DFT results

The etch step (*CH2)Si(CH3)3 + HF(g) + H2O(g) → *CH3 + H2O(g) + SiF(CH3)3(g) (HF breaking the last Si-C back bond, with H2O as the proton's relay) on single-silanol-terminated (101) surface of α-cristobalite SiO2 with a hydroxyl density of 4.9 nm⁻² (A_cell = 1.63 nm²) was studied in r2SCAN+rVV10, where its slab HOMO energy vs. vacuum before the reaction step equals -7.14 eV, its lowest unoccupied level of the slab relative to the vacuum level before reaction equals -1.37 eV, its top of the slab's occupied states relative to vacuum at the end of the step, with any evolved gas removed equals -7.98 eV and its lowest unoccupied energy level of the slab relative to vacuum after the reaction step and removal of any gaseous product equals -1.35 eV.